DFT-HSE06 gives a film, in (001) orientation, of Ag1 Ba1 Mg1 (about 9 Å thick (on the ordered crystal's own axes), with Sr for the outermost Ba) an electron work function of 2.53 eV. r²SCAN+D4 predicts that a neutral Ag monovacancy (VAg) in Ag1 F1 in P63/mmc (36-atom cell, F-rich) has a defect formation energy of -1.04 eV. r²SCAN+SOC gives Hf substituting for Zr (HfZr) in Ga1 Pt1 Zr1 in P-62c (1 in 12) (remark: doubtful: it includes the strain energy of another functional's geometry) a substitution energy of 0.11 eV. DFT (LDA) gives HfTa2AlC4 in P1 a near-Fermi-level density of states (DOS, window half-width ≈ 0.4 eV) of 0.188 states/eV per atom. PET-MAD-S 1.6 (machine-learned potential) gives Al1 Pd2 Sr1 (010) in Pmmn (10.3 Å film) a surface energy γ of 1.19 J m-2. HISS gives the (001) surface of FeZn2 in Cmcm (10.5 Å film) a near-Fermi-level density of states (DOS, window half-width ≈ 0.2 eV) of 0.293 states/eV per atom and a max. atomic spin moment ms of 3.361 μ_B. SOGGA predicts that Li substituting for Mg (LiMg) in La2 Mg1 Mn1 O6 in R-3 (1 in 4) has a cell spin magnetic moment of 11 μ_B and a max. atomic spin moment ms of 2.547 μ_B. DFT-r2SCAN gives Ga5 In1 P6 in Pm an a-axis lattice constant of 6.775 Å, a unit cell dimension b of 3.904 Å and a c-axis lattice parameter of 9.580 Å. DFT (LDA) gives Al3 Ba1 Mn1 in Pm-3m (remark: doubtful) a near-Fermi-level density of states (DOS, window half-width ≈ 0.4 eV) of 0.447 states/eV per atom. DFT-PBEsol predicts that As2 Ga3 P1 (010) in Cc (11.8 Å film) has a calculated bandgap of 0.82 eV. DFT-PBEsol predicts that the (110) surface of TiNbMnRu in P4mm (19.3 Å film) has a near-Fermi-level density of states (DOS, window half-width ≈ 0.2 eV) of 0.527 states/eV per atom. DFT-r2SCAN gives the (110) surface of AgCu9 in Pmmm (4.2 Å film) a near-Fermi-level density of states (DOS, window half-width ≈ 0.2 eV) of 0.300 states/eV per atom. HSE03 predicts that La5 Pt1 Zn4 (110) in P4/mmm (7.8 Å film) has a calculated bandgap of 0.00 eV. DFT-PBEsol gives a neutral N monovacancy (VN) (next to 3 Al and 1 Ga) in Al1 Ga2 N2 P1 in P3m1 (24-atom cell) a near-Fermi-level density of states (DOS, window half-width ≈ 0.4 eV) of 0.177 states/eV per atom. DFT-r2SCAN predicts that Hg substituting for Cd (HgCd) in Cd1 Mg1 S6 Zn4 in R3 (1 in 4) has an a-axis lattice constant of 6.747 Å, a c-axis lattice parameter of 19.18 Å, an avg. dopant–NN distance (4 neighbors) of 2.533 Å and a volume change per atom of 0.085 %. HSEsol gives a film, in (110) orientation, of Au1 Cu2 Zn1 (about 9 Å thick ({101} on the underlying tetragonal axes), with Cd for the outermost Au) a near-Fermi-level density of states (DOS, window half-width ≈ 0.2 eV) of 0.236 states/eV per atom. SOGGA predicts that Al1 Co1 Ni1 Ta1 (110) in F-43m (4.2 Å film) has a near-Fermi-level density of states (DOS, window half-width ≈ 0.2 eV) of 1.169 states/eV per atom. DFT-HSE06 gives a film, in (110) orientation, of Cu1 Ta2 W1 (about 9 Å thick, with Ag for the outermost Cu) an electron work function of 5.01 eV. DFT-r2SCAN predicts that Cd substituting for Cu (CdCu) in chalcopyrite CuAlTe2 (1 in 8) has a calculated maximum bandgap in the neighbourhood of the Fermi energy of 1.472 eV and a calculated E_LUMO − E_HOMO of 0.000 eV. Measurements on undoped CuAlTe2 (I-42d) find a band gap of 2.06 eV (approximate). DFT-PBEsol gives a neutral S monovacancy (VS) (6-fold site) in Cs1 Fe2 S3 in C2/m (24-atom cell) a cell spin magnetic moment of 0.000 μ_B and a max. atomic spin moment ms of 1.983 μ_B. r²SCAN-L predicts that Ni4 P2 Yb1 in P42/mnm has a near-Fermi-level density of states (DOS, window half-width ≈ 0.4 eV) of 0.698 states/eV per atom. r²SCAN+SOC predicts that Sb substituting for As in In5N2PAs2 in Cm (1 in 6) has a near-Fermi-level density of states (DOS, window half-width ≈ 0.4 eV) of 0.041 states/eV per atom. PBEsol+DMFT predicts that a neutral Ti monovacancy (VTi) in Co1 Fe1 Sb2 Ti2 in I-42d (24-atom cell) has a maximum long-time d-shell magnetic moment in the paramagnetic phase of 1.696 μ_B and a largest instantaneous d-shell moment m_inst of 2.225 μ_B. BLYP gives Sr2Au in Pnnm a near-Fermi-level density of states (DOS, window half-width ≈ 0.2 eV) of 0.598 states/eV per atom.